{"formula": "SrRu2O8", "sg": "R-3", "xc": "r²SCAN", "shear modulus [GPa]": 14, "Young's modulus [GPa]": 34}